Simulation summary

At the PBE0-D3(BJ)//ωB97X-D3(BJ) level, the gas-phase ion-pair formation e⁻ + AlCl3(SMe2) → AlCl2(SMe2)⁺ + Cl⁻ + e⁻ (remark: not checked against measurements) shows a thermochemical threshold energy at 0 K of 7.68 eV.